DFT results

gas-phase dissociation nPr → C2H4 + CH3, parent molecule: propyl radical
functional: ωB97M-V//ωB97X-D3(BJ)
remark: not checked against measurements
bond dissociation energy (BDE) at 0 K: 1.02 eV

gas-phase dissociation i-C3F7CN → i-C3F7 + CN, parent molecule: heptafluoroisobutyronitrile
functional: B2GP-PLYP-D3(BJ)//ωB97X-D3(BJ)
remark: not checked against measurements
bond dissociation energy (BDE) at 0 K: 4.79 eV